1. GaSiO3 [P-31m], temperature: 300: HSE06 HSE06 BTE lattice thermal conductivity κ_L in the best-conducting direction at 300 K 28.23 W/(m·K), average lattice thermal conductivity without isotope scattering at 300 K from the Boltzmann transport equation using HSE06 28.08 W/(m·K), four-phonon scattering rate normalized to the total rate for heat-carrying phonons at 300 K (BTE at the HSE06 level) 3.3 %, phonon mean free path at 50% cumulative lattice thermal conductivity at 300 K (BTE, HSE06) 285.6 nm, κ_ph(300 K) along a from HSE06 Boltzmann transport calculations 27.60 W/(m·K), κ_ph,b (300 K, HSE06 BTE) 27.60 W/(m·K)
2. calcium zinc oxysulfide [No. 186]: HSE06 HSE06 BTE lattice thermal conductivity κ_L in the best-conducting direction at 300 K 7.20 W/(m·K), HSE06 isotope effect P = κ_pure/κ_nat − 1 on the lattice thermal conductivity at 300 K 2.0 %
3. ordered Hg₀.₅Cd₀.₅Te [No. 115], temperature: 300: HSE06 HSE06 BTE lattice thermal conductivity κ_L in the best-conducting direction at 300 K 1.73 W/(m·K), average lattice thermal conductivity without isotope scattering at 300 K from the Boltzmann transport equation using HSE06 1.65 W/(m·K), four-phonon scattering rate normalized to the total rate for heat-carrying phonons at 300 K (BTE at the HSE06 level) 32.0 %, phonon mean free path at 50% cumulative lattice thermal conductivity at 300 K (BTE, HSE06) 51.3 nm, κ_ph(300 K) along a from HSE06 Boltzmann transport calculations 1.73 W/(m·K), κ_ph,b (300 K, HSE06 BTE) 1.73 W/(m·K)
4. GeS2 [P42/nmc], temperature: 300: HSE06+D3 HSE06 BTE lattice thermal conductivity κ_L in the best-conducting direction at 300 K 39.84 W/(m·K), average lattice thermal conductivity without isotope scattering at 300 K from the Boltzmann transport equation using HSE06 28.85 W/(m·K), four-phonon scattering rate normalized to the total rate for heat-carrying phonons at 300 K (BTE at the HSE06 level) 9.0 %, phonon mean free path at 50% cumulative lattice thermal conductivity at 300 K (BTE, HSE06) 56.3 nm, κ_ph(300 K) along a from HSE06 Boltzmann transport calculations 39.84 W/(m·K), κ_ph,b (300 K, HSE06 BTE) 39.84 W/(m·K)